At the PBE level, orthorhombic PbZrS₃ (Pnma) (ε_biax = -2.4% in the (010) plane) shows an electron band mass of 0.82 m_e.

At the PBE+D3(BJ) level, trigonal CdAs₂O₆ (P-31m) shows an electron band mass of 0.25 m_e.

At the PBEsol level, hexagonal YCl₃ (P6₃/m) (at a pressure of 2 GPa) shows an electron band mass of 0.98 m_e.

At the WC level, monoclinic YInSi₂O₇ (C2) shows an electron band mass of 0.47 m_e.